compound & symmetry & system & method & (001) out-of-plane strain [%] \\
\hline
C16 Zr2Ni & I4/mcm & +1.6% biaxial strain in the (001) plane & PBE & -1.685 \\
BaPb$_2$Sn$_3$O$_9$ & P4/mmm, No. 123 & +1% equibiaxial strain in (001) & PBE & -0.632 \\
dysprosium oxytelluride & I4/mmm, No. 139 & +1.5% equibiaxial strain in (001) & PBE & -1.039 \\
SnSiGe$_2$ & I$\bar{4}$2d, No. 122 & -1% equibiaxial strain in (001) & PBEsol & 0.848 \\